DFT results

PBEsol run on Co-In-Ni compound Co4InNi (space group P-6m2) finished: volume per atom = 12.2 Å^3/atom
WC run on W-Ir-Co compound WIr2Co (space group I4/mmm), collinear uudd ordering finished: net magnetization = 0.00 μB per atom
PBEsol run on titanium molybdenum indium carbide TiMoInC (space group P63mc) finished: elastic modulus C33 = 288.2 GPa, elastic modulus C44 = 108.9 GPa, Voigt-Reuss-Hill Poisson ratio ν_VRH = 0.234, polycrystalline longitudinal sound velocity = 6.302 km/s, transverse sound velocity vt of the polycrystalline aggregate = 3.715 km/s, elastic-constant Debye temperature TD = 504.6 K
mTASK run on iron gallium iodide FeGaI6 (space group Cm) finished: maximum local spin moment = 3.942 μB